| crystal | symmetry | case | theory | result |
|---|---|---|---|---|
| Ti4C3N | Pm-3m | wavelength: 633, thickness: 10 | DFT-r2SCAN | b* (yellowness/blueness) -6; C* (CIE L*C*h) 6; planar-surface α$_{s}$ 52 %; luminous transmittance in daylight (10 nm film) 34 %; spectral width of the hyperbolic region 0.00 eV; reflectivity difference ΔR between polarisations at λ = 633 nm 0 points |
| SnSi$_{5}$ | C2/m | - | r2SCAN+rVV10 | average volume per atom 22.4 Å3/atom |
| Zn3Al2Ge3P8 | I-43m | - | r2SCAN+rVV10 | calculated electronic band gap 0.93 eV |
| FeSi-type RuSi | P213 | - | r2SCAN+rVV10 | shear modulus 117 GPa; tensile modulus 300 GPa |